Sr<sub>2</sub>LaPd<sub>4</sub>Sn<sub>3</sub> [No. 115]
functional: r2SCAN
width of the energy range where the principal components of Re ε differ in sign: 0.00 eV
mean imaginary dielectric constant ε₂ due to interband transitions at wavelengths of 800 to 2500 nm: 32

Nb<sub>3</sub>Se<sub>4</sub> [No. 176]
functional: r2SCAN
volume-normalised absorption cross-section of a small spherical particle in water over 400–700 nm: 12 μm²/μm³
volume-normalised absorption cross-section of a small spherical particle in water over 700–1350 nm: 3.5 μm²/μm³